Task: estimate the DFT-r2SCAN result for Mg6LaBa (Amm2).
Answer: interband imaginary permittivity ε″ at 0.5 eV 86, interband imaginary permittivity ε″ at 0.75 eV 46, interband imaginary permittivity ε″ at 1 eV 37, interband imaginary permittivity ε″ at 1.25 eV 29, interband imaginary permittivity ε″ at 1.5 eV 21 and interband imaginary permittivity ε″ at 2 eV 13